| compound | space group | case | method | remark | result |
|---|---|---|---|---|---|
| ThCu2P2 | P-3m1 | (11-20) surface plane, 7.9 Å thick film | DFT (r2SCAN) | - | ionization potential 3.64 eV |
| SiCN2 | Pmn21 | - | PET-MAD-S 1.6 (machine-learned potential) | - | transverse sound velocity v_t of the polycrystalline aggregate 7.019 km s⁻¹; Debye temperature from elastic wave velocities 1113 K |
| Ta2BSe2 | R-3m | - | rVV10 | - | mean density of states in a window of roughly ±0.2 eV centred on E_F 0.357 states/eV per atom |
| 1T'-tantalum ditelluride | C2/m | Sn on the Te site (Sn_Te) (site 1 of 3), doped with 8.33% tin | r²SCAN+D3(BJ) | - | mean density of states in a window of roughly ±0.4 eV centred on E_F 0.472 states/eV per atom |
| LaScMn6Rh6P8 | P-6m2 | - | OFR2 | doubtful: it includes the strain energy of another functional's geometry | E_form -0.78 eV per atom |
| La5In3 | I4/mcm | (1 0 1) surface plane, 5.5 Å thick film | HISS | - | mean density of states in a window of roughly ±0.2 eV centred on E_F 0.723 states/eV per atom |
| Hf6NiSe2 | P31m | neutral Hf vacancy (V_Hf) (11-fold site), cell size N_atoms = 27 | DFT (r2SCAN) | - | average outward relaxation of the first-neighbor shell around the defect -0.044 Å; maximum atomic displacement in the host lattice 0.118 Å |
| CaHI | - | Sr substituting for Ca in a sheet, 12.5% Sr | DFT (LDA) | - | ionization potential 6.62 eV |
| Sr2Rh4CuSb3 | C222 | Au on the Rh site (Au_Rh) (site 1 of 3), site fraction 1/12 | MACE-MPA-0 (machine-learned potential) | - | substitution energy E_sub 0.64 eV |
| mercury sulfide | P4_2/mnm | (1 0 0) surface plane, 14.3 Å thick film | r²SCAN+D3(BJ) | - | γ_surf 0.23 J/m² |
| Rb2LiRhBr6 | P-3m1 | (10-10) surface plane, 12.6 Å thick film | DFT (r2SCAN) | - | conduction band minimum below the vacuum level 3.74 eV |
| Zr3TaSe8 | R-3m | - | HSE06+D3(BJ) | - | mean density of states in a window of roughly ±0.4 eV centred on E_F 0.265 states/eV per atom |
| SrPt2GaAl | I-4m2 | Au on the Pt site (Au_Pt), site fraction 1/10 | MS0 | - | mean density of states in a window of roughly ±0.4 eV centred on E_F 0.447 states/eV per atom |
| CaLa3InSnGe4 | Pm | - | DFT (PBEsol) | - | E_form -0.78 eV per atom |
| ScPd6Sb | P4/mmm | neutral Sc vacancy (V_Sc), 32-atom cell, chemical potentials of the pure elements | r²SCAN+D3(BJ)-ATM | - | formation energy E_f 4.46 eV |
| Ti4VAl2C3 | R3m | - | DFT (r2SCAN) | - | unit-cell parameter a 3.031 Å; c 47.98 Å |